Task: estimate the DFT-r2SCAN result for a (101)-oriented surface of Li-Sr-Mg compound Li2SrMg10 [Fmmm].
Answer: electron work function 3.27 eV

Q: What does RPBE give for a (210)-oriented surface of Au-Ga compound AuGa [Pnma]?
A: The electron work function is 4.39 eV.

Q: What does DFT-r2SCAN give for the (110) surface of Nb2TcOs [Fm-3m]?
A: The electron work function is 4.45 eV.

Task: estimate the DFT-r2SCAN result for a (100)-oriented surface of vanadium gallium nitride (V4Ga2N) [I41/amd].
Answer: electron work function 4.27 eV